Ca2 Pb1 Sr1 Te4 (P2/m, #10), substitutional Bi impurity at the Te site (next to 3 Ca, 1 Pb and 2 Sr), 1 in every 16 substituted / r2SCAN / M_tot per cell 1 Bohr magnetons / maximum local spin moment 0.431 Bohr magnetons